Computed values

* Pt3Ag5 in R-3m, neutral Ag vacancy (site 3 of 3), 32-atom cell, Pt-rich: r²SCAN energy of formation 0.6 eV
* NbPd6Cu in P4/mmm, neutral Nb vacancy, 32-atom cell, from the pure elements: PET-OMat-S (machine-learned potential) energy of formation 3.3 eV
* Sc3SiC in Pm-3m, neutral C vacancy, 35-atom cell, from the pure elements: optB88-vdW (remark: doubtful: it includes the strain energy of another functional's geometry) energy of formation 2.7 eV
* Zn$_{7}$S$_{6}$Te in R3m, #160, neutral S vacancy defect (site 6 of 6), 42-atom supercell, elemental reference states: r²SCAN energy of formation 3.9 eV
* Ti$_{2}$Ru$_{3}$IrAl$_{2}$ in P4/mmm, #123, neutral Ti antisite on the Ru site (next to 8 Ti), 32-atom supercell, elemental reference states: optB86b-vdW (remark: doubtful: it includes the strain energy of another functional's geometry) energy of formation 1.8 eV
* TaNb$_{2}$WP$_{4}$ in Pmm2, #25, neutral P vacancy defect (next to 2 Nb and 4 W), 32-atom supercell, elemental reference states: PET-MAD-S 1.6 (machine-learned potential) energy of formation 3.3 eV
* Sr$_{2}$FeNiO$_{6}$ in Fm-3m, #225, neutral Fe vacancy defect, 40-atom supercell, elemental reference states: r2SCAN+rVV10 (remark: doubtful: it includes the strain energy of another functional's geometry) energy of formation 8.4 eV
* Ti$_{3}$Co$_{5}$B$_{2}$ in P4/mbm, #127, neutral C interstitial, 40-atom supercell, elemental reference states: HSE06 (remark: doubtful: it includes the strain energy of another functional's geometry) energy of formation 0.7 eV
* barium indate in Pmm2, #25, neutral O vacancy defect (site 4 of 4), 36-atom supercell, elemental reference states: SevenNet-l3i5 (machine-learned potential) energy of formation 2.6 eV
* SnGe15 in Amm2, neutral Ge vacancy (site 4 of 11), 32-atom cell, Sn-rich: HSE06 (remark: doubtful: it includes the strain energy of another functional's geometry) energy of formation 3.0 eV
* HfTi$_{4}$Al$_{2}$C$_{3}$ in R-3m, #166, neutral Al vacancy defect, 40-atom supercell, elemental reference states: PBEsol energy of formation 2.9 eV
* KCr5S8 in C2/m, neutral S vacancy (site 2 of 4), 28-atom cell, from the pure elements: r2SCAN+rVV10 (remark: not the ground state; doubtful: it includes the strain energy of another functional's geometry) energy of formation 4.0 eV